Relaxed structures from a DFT study of a neutral As atom on C's site in clean diamond(001)-2×1

They can include metastable forms and reference structures, such as a clean host or a free molecule. Learned potentials proposed many of the starting structures, and made any amorphous part.

A slab (AsC223H16, net moment 1 μB), relaxed in r2SCAN+rVV10 with the first 48 atoms held:
240
Lattice="10.0618 0 0 0 10.0618 0 0 0 25" pbc="T T F"
H 1.184 0 6
H 3.847 0 6
H 6.215 0 6
H 8.878 0 6
H 1.184 2.515 6
H 3.847 2.515 6
H 6.215 2.515 6
H 8.878 2.515 6
H 1.184 5.031 6
H 3.847 5.031 6
H 6.215 5.031 6
H 8.878 5.031 6
H 1.184 7.546 6
H 3.847 7.546 6
H 6.215 7.546 6
H 8.878 7.546 6
C 0.8 0 7.01
C 4.231 0 7.01
C 5.831 0 7.01
C 9.262 0 7.01
C 0.8 2.515 7.01
C 4.231 2.515 7.01
C 5.831 2.515 7.01
C 9.262 2.515 7.01
C 0.8 5.031 7.01
C 4.231 5.031 7.01
C 5.831 5.031 7.01
C 9.262 5.031 7.01
C 0.8 7.546 7.01
C 4.231 7.546 7.01
C 5.831 7.546 7.01
C 9.262 7.546 7.01
C 1.258 1.258 7.785
C 3.773 1.258 7.785
C 6.289 1.258 7.785
C 8.804 1.258 7.785
C 1.258 3.773 7.785
C 3.773 3.773 7.785
C 6.289 3.773 7.785
C 8.804 3.773 7.785
C 1.258 6.289 7.785
C 3.773 6.289 7.785
C 6.289 6.289 7.785
C 8.804 6.289 7.785
C 1.258 8.804 7.785
C 3.773 8.804 7.785
C 6.289 8.804 7.785
C 8.804 8.804 7.785
C 2.515 1.257 8.624
C 7.546 1.257 8.623
C 2.515 3.773 8.624
C 7.546 3.773 8.623
C 2.515 6.289 8.624
C 7.546 6.289 8.623
C 2.515 8.804 8.624
C 7.546 8.804 8.622
C 0 1.257 8.782
C 5.031 1.257 8.782
C 0 3.773 8.782
C 5.031 3.773 8.782
C 0 6.289 8.782
C 5.031 6.289 8.782
C 0.001 8.804 8.781
C 5.03 8.804 8.781
C 2.515 -0.001 9.548
C 2.515 2.515 9.547
C 7.546 2.515 9.545
C 2.515 5.031 9.547
C 7.546 5.032 9.545
C 2.515 7.547 9.548
C 7.546 7.549 9.545
C 7.546 10.06 9.545
C 0 -0.001 9.633
C 5.031 -0.001 9.633
C 0 2.515 9.633
C 5.031 2.515 9.633
C 0 5.031 9.633
C 5.031 5.031 9.633
C 0 7.547 9.633
C 5.031 7.547 9.633
C 1.269 2.514 10.481
C 3.762 2.514 10.481
C 6.301 2.514 10.479
C 8.792 2.514 10.479
C 1.269 5.032 10.481
C 3.762 5.032 10.481
C 6.301 5.032 10.479
C 8.792 5.032 10.479
C 1.269 7.548 10.483
C 3.762 7.548 10.483
C 6.301 7.549 10.479
C 8.792 7.549 10.479
C 1.269 10.061 10.483
C 3.762 10.061 10.483
C 6.301 10.059 10.479
C 8.792 10.059 10.479
C 1.269 1.256 11.371
C 3.762 1.256 11.371
C 6.304 1.253 11.366
C 8.789 1.253 11.366
C 1.269 3.773 11.369
C 3.762 3.773 11.369
C 6.303 3.773 11.368
C 8.789 3.773 11.368
C 1.269 6.291 11.371
C 3.762 6.291 11.371
C 6.304 6.294 11.366
C 8.789 6.294 11.366
C 1.271 8.804 11.376
C 3.76 8.804 11.376
C 6.301 8.804 11.372
C 8.792 8.804 11.372
C 2.515 1.255 12.264
C 5.038 1.25 12.253
C 7.546 1.255 12.26
C 10.055 1.25 12.253
C 2.515 3.773 12.26
C 5.035 3.773 12.254
C 7.546 3.773 12.261
C 10.057 3.773 12.254
C 2.515 6.291 12.264
C 5.038 6.296 12.253
C 7.546 6.292 12.26
C 10.055 6.296 12.253
C 0.001 8.804 12.265
C 2.515 8.804 12.27
C 5.03 8.804 12.266
C 7.546 8.804 12.264
C 7.546 0 13.147
C 2.515 2.515 13.143
C 5.046 2.5 13.14
C 7.546 2.512 13.144
C 10.047 2.5 13.14
C 2.515 5.031 13.143
C 5.046 5.046 13.14
C 7.546 5.034 13.144
C 10.047 5.046 13.14
C 7.546 7.547 13.147
C -0.001 -0.001 13.162
C 2.515 0.001 13.156
C 5.032 -0.001 13.162
C -0.001 7.547 13.162
C 2.515 7.545 13.156
C 5.032 7.547 13.162
C 6.308 -0.001 14.044
C 8.784 -0.001 14.044
C 1.249 2.497 14.017
C 3.781 2.497 14.017
C 6.314 2.511 14.043
C 8.778 2.511 14.043
C 1.249 5.049 14.017
C 3.781 5.049 14.017
C 6.314 5.035 14.043
C 8.778 5.035 14.043
C 6.308 7.547 14.044
C 8.784 7.547 14.044
C 1.279 7.548 14.055
C 3.752 7.548 14.055
C 1.279 10.061 14.055
C 3.752 10.061 14.055
C 1.127 3.773 14.83
C 3.904 3.773 14.83
C 6.311 1.257 14.936
C 8.782 1.257 14.936
C 6.334 3.773 14.939
C 8.759 3.773 14.939
C 6.311 6.29 14.936
C 8.782 6.29 14.936
C 1.278 8.804 14.948
C 3.753 8.804 14.948
C 6.309 8.804 14.932
C 8.784 8.804 14.932
C 1.271 1.254 14.953
C 3.76 1.254 14.953
C 1.271 6.293 14.953
C 3.76 6.293 14.953
C 5.037 1.255 15.767
C 10.056 1.255 15.767
C 5.08 3.773 15.76
C 10.013 3.773 15.76
C 5.037 6.292 15.767
C 10.056 6.292 15.767
C 5.034 8.804 15.759
C 10.059 8.804 15.759
C 7.546 1.256 15.901
C 7.546 3.773 15.901
C 7.546 6.29 15.901
C 2.515 8.804 15.934
C 7.546 8.804 15.892
C 2.515 1.21 15.957
As 2.516 3.773 15.992
C 2.515 6.336 15.957
C 5.04 2.505 16.618
C 10.053 2.505 16.618
C 5.04 5.041 16.618
C 10.053 5.041 16.618
C 5.04 7.55 16.602
C 10.053 7.55 16.602
C 5.04 10.059 16.602
C 10.053 10.058 16.602
C 7.546 2.516 16.844
C 7.546 5.031 16.844
C 7.546 7.552 16.833
C 7.546 10.056 16.833
C 2.516 7.574 16.882
C 2.516 10.034 16.882
C 2.515 2.335 17.068
C 2.515 5.211 17.068
C 6.22 7.553 17.64
C 8.873 7.553 17.64
C 6.22 10.056 17.64
C 8.873 10.055 17.64
C 6.214 2.513 17.658
C 8.879 2.513 17.658
C 6.214 5.033 17.658
C 8.879 5.033 17.658
C 1.138 7.553 17.68
C 3.893 7.553 17.68
C 1.138 10.055 17.68
C 3.893 10.055 17.68
C 1.127 2.475 17.753
C 3.904 2.475 17.753
C 1.127 5.072 17.753
C 3.904 5.071 17.753
C 5.78 1.241 18.346
C 9.313 1.241 18.346
C 5.78 6.305 18.346
C 9.313 6.305 18.346
C 5.762 8.804 18.336
C 9.33 8.804 18.336
C 0.633 1.23 18.402
C 4.399 1.23 18.401
C 0.666 3.773 18.41
C 4.365 3.773 18.411
C 5.755 3.773 18.355
C 9.338 3.773 18.355
C 0.633 6.317 18.402
C 4.398 6.316 18.401
C 0.66 8.804 18.352
C 4.372 8.804 18.352

A slab (AsC223H16, net moment 1 μB), relaxed in r2SCAN+rVV10 with the first 48 atoms held:
240
Lattice="10.0618 0 0 0 10.0618 0 0 0 25" pbc="T T F"
H 1.184 0 6
H 3.847 0 6
H 6.215 0 6
H 8.878 0 6
H 1.184 2.515 6
H 3.847 2.515 6
H 6.215 2.515 6
H 8.878 2.515 6
H 1.184 5.031 6
H 3.847 5.031 6
H 6.215 5.031 6
H 8.878 5.031 6
H 1.184 7.546 6
H 3.847 7.546 6
H 6.215 7.546 6
H 8.878 7.546 6
C 0.8 0 7.01
C 4.231 0 7.01
C 5.831 0 7.01
C 9.262 0 7.01
C 0.8 2.515 7.01
C 4.231 2.515 7.01
C 5.831 2.515 7.01
C 9.262 2.515 7.01
C 0.8 5.031 7.01
C 4.231 5.031 7.01
C 5.831 5.031 7.01
C 9.262 5.031 7.01
C 0.8 7.546 7.01
C 4.231 7.546 7.01
C 5.831 7.546 7.01
C 9.262 7.546 7.01
C 1.258 1.258 7.785
C 3.773 1.258 7.785
C 6.289 1.258 7.785
C 8.804 1.258 7.785
C 1.258 3.773 7.785
C 3.773 3.773 7.785
C 6.289 3.773 7.785
C 8.804 3.773 7.785
C 1.258 6.289 7.785
C 3.773 6.289 7.785
C 6.289 6.289 7.785
C 8.804 6.289 7.785
C 1.258 8.804 7.785
C 3.773 8.804 7.785
C 6.289 8.804 7.785
C 8.804 8.804 7.785
C 2.516 1.257 8.624
C 7.546 1.257 8.624
C 2.515 3.773 8.624
C 7.546 3.773 8.624
C 2.516 6.289 8.624
C 7.546 6.289 8.624
C 2.516 8.804 8.624
C 7.546 8.804 8.624
C 0 1.257 8.78
C 5.031 1.257 8.782
C 0 3.773 8.781
C 5.031 3.773 8.782
C 0 6.289 8.78
C 5.031 6.289 8.782
C 0 8.804 8.779
C 5.031 8.804 8.782
C 2.515 2.515 9.547
C 7.547 2.515 9.547
C 2.515 5.032 9.547
C 7.547 5.032 9.547
C 2.515 7.547 9.547
C 7.546 7.547 9.547
C 2.515 10.061 9.547
C 7.546 10.061 9.547
C 5.031 -0.001 9.634
C 0 2.515 9.631
C 5.031 2.515 9.634
C 0 5.032 9.631
C 5.031 5.031 9.634
C 0 7.549 9.63
C 5.031 7.547 9.634
C 0 10.059 9.63
C 1.267 2.514 10.48
C 3.762 2.514 10.482
C 6.3 2.514 10.482
C 8.795 2.514 10.48
C 1.267 5.033 10.48
C 3.762 5.032 10.482
C 6.3 5.032 10.482
C 8.795 5.033 10.48
C 1.267 7.549 10.479
C 3.763 7.548 10.483
C 6.299 7.548 10.483
C 8.795 7.549 10.479
C 1.267 10.059 10.479
C 3.763 10.06 10.483
C 6.299 10.06 10.483
C 8.795 10.059 10.479
C 1.266 1.252 11.366
C 3.759 1.255 11.371
C 6.303 1.255 11.371
C 8.796 1.252 11.366
C 1.267 3.773 11.368
C 3.759 3.773 11.371
C 6.303 3.773 11.37
C 8.795 3.773 11.368
C 1.266 6.295 11.366
C 3.759 6.291 11.371
C 6.303 6.291 11.371
C 8.796 6.295 11.366
C 1.269 8.804 11.372
C 3.761 8.804 11.375
C 6.301 8.804 11.375
C 8.793 8.804 11.372
C 2.506 1.248 12.253
C 7.556 1.248 12.253
C 0 1.253 12.261
C 5.031 1.255 12.264
C 0 3.773 12.262
C 2.509 3.773 12.256
C 5.031 3.773 12.261
C 7.552 3.773 12.256
C 0 6.293 12.261
C 2.506 6.298 12.253
C 5.031 6.291 12.264
C 7.556 6.298 12.253
C 0 8.804 12.264
C 2.514 8.804 12.266
C 5.031 8.804 12.268
C 7.547 8.804 12.265
C 2.497 2.497 13.126
C 7.565 2.496 13.126
C 2.497 5.05 13.126
C 7.565 5.05 13.126
C 2.513 7.549 13.149
C 7.549 7.549 13.149
C 2.513 10.059 13.149
C 7.549 10.059 13.149
C 5.031 0 13.167
C 0 2.511 13.158
C 5.031 2.515 13.156
C 0 5.035 13.158
C 5.031 5.031 13.156
C 0 7.548 13.162
C 5.031 7.547 13.167
C 0 10.06 13.162
C 1.27 2.509 14.044
C 3.718 2.494 14.019
C 6.344 2.494 14.018
C 8.791 2.509 14.044
C 1.27 5.037 14.044
C 8.791 5.037 14.044
C 3.718 5.052 14.019
C 6.344 5.052 14.018
C 1.277 7.549 14.049
C 8.784 7.549 14.049
C 1.277 10.06 14.049
C 8.784 10.06 14.049
C 3.75 7.55 14.052
C 6.312 7.549 14.051
C 3.75 10.059 14.052
C 6.312 10.059 14.051
C 3.576 3.773 14.833
C 6.487 3.773 14.831
C 1.276 1.254 14.94
C 8.785 1.254 14.94
C 1.253 3.773 14.94
C 8.809 3.773 14.939
C 1.276 6.293 14.94
C 8.785 6.293 14.94
C 1.279 8.804 14.942
C 3.752 8.804 14.946
C 6.311 8.804 14.945
C 8.783 8.804 14.942
C 3.745 1.248 14.95
C 6.316 1.248 14.95
C 3.745 6.299 14.951
C 6.316 6.299 14.95
C 5.03 1.191 15.785
C 0 1.255 15.759
C 0 3.773 15.757
As 5.033 3.773 15.81
C 0 6.292 15.759
C 5.03 6.355 15.785
C 0 8.804 15.76
C 5.032 8.804 15.773
C 2.511 1.251 15.92
C 7.549 1.251 15.92
C 2.464 3.773 15.913
C 7.597 3.773 15.911
C 2.511 6.295 15.92
C 7.549 6.295 15.92
C 2.515 8.804 15.918
C 7.546 8.804 15.917
C -0.001 2.513 16.598
C -0.001 5.034 16.598
C 0 7.548 16.6
C 5.031 7.58 16.614
C 5.031 10.029 16.614
C 0 10.06 16.6
C 5.029 2.304 16.758
C 5.029 5.242 16.758
C 2.511 2.501 16.871
C 7.548 2.502 16.87
C 2.511 5.045 16.871
C 7.548 5.045 16.87
C 2.518 7.551 16.865
C 7.544 7.551 16.865
C 2.517 10.058 16.865
C 7.544 10.057 16.865
C 1.163 2.512 17.657
C 3.85 2.473 17.74
C 6.208 2.476 17.738
C 8.896 2.512 17.657
C 1.163 5.034 17.657
C 8.896 5.034 17.657
C 3.85 5.074 17.741
C 6.207 5.07 17.738
C 1.168 7.548 17.659
C 8.893 7.548 17.659
C 3.867 7.554 17.677
C 6.194 7.557 17.677
C 1.168 10.06 17.659
C 3.867 10.055 17.677
C 6.194 10.051 17.677
C 8.893 10.06 17.659
C 0.696 1.255 18.343
C 9.363 1.255 18.343
C 0.696 3.773 18.339
C 9.364 3.773 18.339
C 0.696 6.291 18.343
C 9.363 6.291 18.344
C 0.698 8.804 18.344
C 4.336 8.804 18.348
C 9.363 8.804 18.344
C 4.323 3.773 18.374
C 5.734 3.773 18.382
C 5.727 8.804 18.358
C 4.309 1.205 18.463
C 5.741 1.205 18.451
C 4.31 6.342 18.464
C 5.741 6.341 18.452

A slab (AsC223H16, net moment 1 μB), relaxed in r2SCAN+rVV10 with the first 48 atoms held:
240
Lattice="10.0618 0 0 0 10.0618 0 0 0 25" pbc="T T F"
H 1.184 0 6
H 3.847 0 6
H 6.215 0 6
H 8.878 0 6
H 1.184 2.515 6
H 3.847 2.515 6
H 6.215 2.515 6
H 8.878 2.515 6
H 1.184 5.031 6
H 3.847 5.031 6
H 6.215 5.031 6
H 8.878 5.031 6
H 1.184 7.546 6
H 3.847 7.546 6
H 6.215 7.546 6
H 8.878 7.546 6
C 0.8 0 7.01
C 4.231 0 7.01
C 5.831 0 7.01
C 9.262 0 7.01
C 0.8 2.515 7.01
C 4.231 2.515 7.01
C 5.831 2.515 7.01
C 9.262 2.515 7.01
C 0.8 5.031 7.01
C 4.231 5.031 7.01
C 5.831 5.031 7.01
C 9.262 5.031 7.01
C 0.8 7.546 7.01
C 4.231 7.546 7.01
C 5.831 7.546 7.01
C 9.262 7.546 7.01
C 1.258 1.258 7.785
C 3.773 1.258 7.785
C 6.289 1.258 7.785
C 8.804 1.258 7.785
C 1.258 3.773 7.785
C 3.773 3.773 7.785
C 6.289 3.773 7.785
C 8.804 3.773 7.785
C 1.258 6.289 7.785
C 3.773 6.289 7.785
C 6.289 6.289 7.785
C 8.804 6.289 7.785
C 1.258 8.804 7.785
C 3.773 8.804 7.785
C 6.289 8.804 7.785
C 8.804 8.804 7.785
C 2.515 1.257 8.624
C 7.548 1.256 8.623
C 2.515 3.774 8.624
C 7.548 3.775 8.623
C 2.516 6.29 8.625
C 7.548 6.29 8.623
C 2.516 8.803 8.625
C 7.548 8.802 8.623
C 5.031 1.257 8.782
C 10.059 1.256 8.781
C 5.031 3.774 8.782
C 10.059 3.775 8.781
C 5.031 6.29 8.783
C 10.059 6.291 8.78
C 5.031 8.803 8.783
C 10.059 8.802 8.78
C 2.513 2.515 9.545
C 7.549 2.515 9.545
C 2.514 5.034 9.547
C 7.55 5.037 9.544
C 7.547 7.546 9.55
C 2.514 10.059 9.547
C 7.55 10.056 9.544
C 5.033 2.515 9.633
C 10.058 2.515 9.631
C 5.033 5.033 9.634
C 10.057 5.037 9.629
C 2.515 7.546 9.551
C 5.031 7.546 9.638
C 10.06 7.546 9.635
C 5.033 10.059 9.634
C 10.057 10.056 9.629
C 1.262 2.515 10.475
C 3.762 2.515 10.48
C 6.307 2.515 10.476
C 8.793 2.515 10.485
C 1.259 5.041 10.474
C 3.763 5.035 10.484
C 6.309 5.04 10.475
C 8.793 5.035 10.483
C 1.267 7.546 10.487
C 3.762 7.546 10.489
C 6.301 7.546 10.487
C 8.793 7.546 10.487
C 1.259 10.052 10.474
C 3.763 10.058 10.484
C 6.309 10.053 10.475
C 8.793 10.057 10.483
C 1.251 1.238 11.351
C 6.32 1.24 11.354
C 3.76 1.257 11.367
C 8.793 1.253 11.374
C 1.251 3.793 11.351
C 3.76 3.774 11.367
C 6.32 3.791 11.354
C 8.793 3.778 11.374
C 1.267 6.291 11.377
C 3.761 6.289 11.381
C 6.304 6.291 11.378
C 8.792 6.291 11.379
C 1.267 8.801 11.377
C 3.761 8.803 11.381
C 6.304 8.802 11.378
C 8.792 8.802 11.379
C 2.48 1.235 12.232
C 5.066 1.236 12.234
C 2.48 3.796 12.232
C 5.066 3.795 12.234
C 7.556 1.252 12.267
C 10.054 1.251 12.267
C 7.556 3.779 12.267
C 10.054 3.78 12.267
C 2.513 6.292 12.273
C 5.033 6.292 12.272
C 7.548 6.291 12.272
C 10.061 6.291 12.272
C 2.513 8.8 12.273
C 5.033 8.801 12.272
C 7.548 8.802 12.272
C 10.061 8.802 12.272
C 2.343 2.515 13.029
C 5.203 2.515 13.053
C 7.576 2.515 13.156
C 10.035 2.515 13.17
C 2.506 5.041 13.162
C 5.04 5.04 13.175
C 7.55 5.035 13.158
C 10.059 5.035 13.171
C 0 7.546 13.173
C 2.514 7.546 13.163
C 5.034 7.546 13.175
C 7.548 7.546 13.159
C 2.506 10.052 13.162
C 5.04 10.053 13.175
C 7.55 10.058 13.158
C 10.059 10.058 13.171
C 6.364 2.515 14.049
C 1.225 2.515 14.051
As 3.753 2.515 14.081
C 8.787 2.515 14.057
C 1.273 5.038 14.063
C 6.315 5.037 14.06
C 8.784 5.034 14.06
C 3.751 5.087 14.076
C 1.277 7.546 14.063
C 3.754 7.546 14.067
C 6.312 7.546 14.06
C 8.784 7.546 14.06
C 3.751 10.006 14.076
C 1.273 10.055 14.063
C 6.315 10.055 14.06
C 8.784 10.059 14.059
C 1.27 1.246 14.957
C 6.317 1.249 14.952
C 8.784 1.255 14.951
C 1.27 3.785 14.957
C 6.317 3.782 14.952
C 8.784 3.776 14.951
C 1.276 6.293 14.959
C 3.756 6.319 14.962
C 6.313 6.293 14.955
C 8.783 6.29 14.952
C 1.277 8.8 14.959
C 3.756 8.774 14.962
C 6.313 8.8 14.955
C 8.784 8.803 14.953
C 3.745 1.075 15.093
C 3.745 3.956 15.093
C 5.059 1.223 15.82
C 10.059 1.254 15.776
C 5.059 3.808 15.82
C 10.059 3.777 15.776
C 5.04 6.297 15.784
C 10.06 6.291 15.775
C 5.04 8.796 15.784
C 10.06 8.802 15.775
C 7.549 1.255 15.926
C 7.549 3.776 15.927
C 2.511 6.298 15.942
C 7.547 6.29 15.925
C 2.511 8.794 15.942
C 7.547 8.803 15.925
C 2.495 1.217 15.985
C 2.496 3.814 15.985
C 0 2.515 16.615
C 5.037 2.515 16.641
C 10.059 5.036 16.619
C 5.037 7.546 16.627
C 10.058 7.546 16.617
C 10.059 10.057 16.619
C 5.057 5.053 16.653
C 5.057 10.04 16.653
C 2.522 2.515 16.902
C 7.544 2.515 16.868
C 7.546 5.035 16.873
C 2.502 5.052 16.916
C 2.514 7.546 16.888
C 7.542 7.546 16.869
C 2.503 10.041 16.916
C 7.546 10.058 16.873
C 8.89 -0.001 17.669
C 1.161 2.516 17.684
C 3.879 2.515 17.694
C 6.2 2.515 17.681
C 8.892 2.515 17.666
C 1.155 5.042 17.695
C 3.877 5.039 17.699
C 6.206 5.04 17.694
C 8.89 5.033 17.669
C 1.156 7.547 17.684
C 3.875 7.546 17.685
C 6.198 7.546 17.678
C 8.885 7.546 17.667
C 1.155 10.05 17.696
C 3.878 10.054 17.699
C 6.206 10.053 17.694
C 0.684 1.256 18.366
C 4.344 1.254 18.387
C 5.743 1.254 18.382
C 9.355 1.257 18.356
C 0.685 3.775 18.368
C 4.345 3.777 18.385
C 5.743 3.776 18.381
C 9.358 3.773 18.352
C 0.677 6.294 18.37
C 4.344 6.295 18.387
C 5.739 6.297 18.383
C 9.347 6.292 18.36
C 0.678 8.799 18.372
C 4.344 8.797 18.385
C 5.739 8.796 18.383
C 9.349 8.801 18.356

A slab (AsC223H16, net moment 0.6 μB), relaxed in r2SCAN+rVV10 with the first 48 atoms held:
240
Lattice="10.0618 0 0 0 10.0618 0 0 0 25" pbc="T T F"
H 1.184 0 6
H 3.847 0 6
H 6.215 0 6
H 8.878 0 6
H 1.184 2.515 6
H 3.847 2.515 6
H 6.215 2.515 6
H 8.878 2.515 6
H 1.184 5.031 6
H 3.847 5.031 6
H 6.215 5.031 6
H 8.878 5.031 6
H 1.184 7.546 6
H 3.847 7.546 6
H 6.215 7.546 6
H 8.878 7.546 6
C 0.8 0 7.01
C 4.231 0 7.01
C 5.831 0 7.01
C 9.262 0 7.01
C 0.8 2.515 7.01
C 4.231 2.515 7.01
C 5.831 2.515 7.01
C 9.262 2.515 7.01
C 0.8 5.031 7.01
C 4.231 5.031 7.01
C 5.831 5.031 7.01
C 9.262 5.031 7.01
C 0.8 7.546 7.01
C 4.231 7.546 7.01
C 5.831 7.546 7.01
C 9.262 7.546 7.01
C 1.258 1.258 7.785
C 3.773 1.258 7.785
C 6.289 1.258 7.785
C 8.804 1.258 7.785
C 1.258 3.773 7.785
C 3.773 3.773 7.785
C 6.289 3.773 7.785
C 8.804 3.773 7.785
C 1.258 6.289 7.785
C 3.773 6.289 7.785
C 6.289 6.289 7.785
C 8.804 6.289 7.785
C 1.258 8.804 7.785
C 3.773 8.804 7.785
C 6.289 8.804 7.785
C 8.804 8.804 7.785
C 2.503 1.242 8.609
C 7.548 1.257 8.63
C 2.516 3.773 8.62
C 7.547 3.773 8.632
C 2.503 6.305 8.609
C 7.548 6.29 8.63
C 2.513 8.804 8.627
C 7.548 8.804 8.629
C 5.053 1.241 8.769
C 10.061 1.256 8.788
C 0 3.773 8.79
C 5.033 3.773 8.78
C 5.053 6.305 8.769
C 10.061 6.29 8.788
C -0.001 8.804 8.787
C 5.036 8.804 8.785
C 2.496 2.479 9.52
C 2.496 5.067 9.52
C 5.056 2.483 9.61
C 7.551 2.514 9.558
C 10.058 2.513 9.644
C 7.551 5.033 9.558
C 10.058 5.033 9.644
C 5.056 5.063 9.61
C 7.549 7.548 9.557
C 10.061 7.548 9.643
C 2.512 7.555 9.555
C 5.039 7.554 9.641
C 2.512 10.053 9.555
C 5.039 10.054 9.641
C 7.549 10.06 9.557
C 10.061 10.06 9.643
C 3.758 2.341 10.373
C 3.758 5.205 10.373
C 1.259 2.506 10.5
C 6.31 2.507 10.501
C 8.794 2.514 10.5
C 1.259 5.041 10.5
C 6.31 5.039 10.501
C 8.794 5.033 10.5
C 8.794 7.548 10.497
C 1.266 7.55 10.496
C 3.765 7.576 10.497
C 6.305 7.551 10.497
C 3.765 10.033 10.496
C 1.266 10.058 10.496
C 6.305 10.058 10.497
C 8.794 10.06 10.497
C 3.76 1.203 11.382
C 1.263 1.251 11.392
C 6.309 1.251 11.393
C 8.793 1.255 11.392
C 1.214 3.773 11.405
As 3.764 3.773 11.402
C 6.358 3.773 11.406
C 8.794 3.773 11.396
C 1.263 6.295 11.392
C 3.76 6.343 11.382
C 6.309 6.295 11.393
C 8.793 6.292 11.392
C 1.268 8.804 11.392
C 3.763 8.804 11.391
C 6.306 8.804 11.393
C 8.793 8.804 11.391
C 2.506 1.248 12.287
C 5.043 1.249 12.287
C 7.552 1.254 12.289
C 10.058 1.254 12.289
C 7.578 3.773 12.292
C 10.033 3.773 12.291
C 2.506 6.298 12.287
C 5.043 6.298 12.287
C 7.552 6.293 12.289
C 10.058 6.293 12.289
C 2.514 8.804 12.286
C 5.035 8.804 12.286
C 7.549 8.804 12.287
C 10.061 8.804 12.286
C 2.336 3.773 12.419
C 5.212 3.773 12.416
C 2.479 2.491 13.219
C 5.07 2.492 13.231
C 7.557 2.509 13.181
C 10.053 2.509 13.195
C 7.557 5.038 13.181
C 10.053 5.038 13.195
C 2.479 5.055 13.219
C 5.07 5.054 13.231
C 7.549 7.549 13.175
C 10.06 7.549 13.188
C 2.512 7.55 13.176
C 5.035 7.55 13.189
C 2.512 10.058 13.176
C 5.035 10.058 13.189
C 7.549 10.059 13.175
C 10.06 10.059 13.188
C 3.753 -0.001 14.073
C 1.258 2.496 14.105
C 3.752 2.514 14.089
C 6.332 2.497 14.104
C 8.785 2.51 14.082
C 3.752 5.032 14.089
C 6.332 5.05 14.104
C 8.785 5.036 14.082
C 1.258 5.051 14.105
C 1.274 7.549 14.078
C 3.753 7.547 14.073
C 6.315 7.549 14.078
C 8.784 7.548 14.076
C 1.274 10.059 14.078
C 6.315 10.059 14.078
C 8.784 10.06 14.076
C 1.267 1.247 14.982
C 6.322 1.248 14.982
C 3.753 1.254 14.972
C 8.784 1.253 14.972
C 1.271 3.773 14.981
C 3.752 3.773 14.976
C 6.319 3.773 14.981
C 8.784 3.773 14.971
C 1.267 6.299 14.982
C 3.753 6.293 14.972
C 6.322 6.299 14.982
C 8.784 6.294 14.972
C 1.276 8.804 14.968
C 3.752 8.804 14.966
C 6.312 8.804 14.968
C 8.784 8.804 14.968
C 5.034 1.255 15.789
C 10.056 1.251 15.796
C 5.034 3.773 15.79
C 10.057 3.773 15.795
C 5.034 6.292 15.789
C 10.056 6.296 15.796
C 5.031 8.804 15.784
C 10.06 8.804 15.789
C 2.513 1.254 15.945
C 7.552 1.251 15.95
C 2.512 3.773 15.947
C 7.551 3.773 15.949
C 2.513 6.292 15.945
C 7.552 6.295 15.95
C 2.514 8.804 15.939
C 7.549 8.804 15.943
C 5.032 2.514 16.629
C 10.059 2.513 16.633
C 5.032 5.032 16.629
C 10.059 5.033 16.633
C 5.031 7.548 16.627
C 10.059 7.55 16.633
C 5.031 10.06 16.627
C 10.059 10.059 16.633
C 2.512 2.514 16.887
C 7.551 2.514 16.89
C 2.512 5.032 16.887
C 7.551 5.033 16.89
C 2.513 7.548 16.885
C 7.552 7.549 16.89
C 2.513 10.06 16.885
C 7.552 10.059 16.89
C 6.198 -0.001 17.684
C 1.161 2.515 17.686
C 3.864 2.516 17.683
C 6.198 2.514 17.685
C 8.901 2.514 17.69
C 1.161 5.032 17.686
C 3.864 5.031 17.683
C 6.198 5.033 17.685
C 8.901 5.032 17.69
C 1.162 7.548 17.685
C 3.864 7.548 17.682
C 6.198 7.547 17.684
C 8.901 7.549 17.691
C 1.162 10.061 17.685
C 3.864 10.06 17.682
C 8.901 10.059 17.691
C 0.697 1.257 18.376
C 4.335 1.257 18.366
C 5.727 1.256 18.371
C 9.368 1.256 18.378
C 0.696 3.773 18.376
C 4.333 3.773 18.37
C 5.726 3.773 18.367
C 9.368 3.773 18.379
C 0.697 6.29 18.376
C 4.335 6.29 18.366
C 5.727 6.29 18.371
C 9.368 6.29 18.378
C 0.698 8.804 18.377
C 4.333 8.804 18.371
C 5.726 8.804 18.368
C 9.37 8.804 18.381
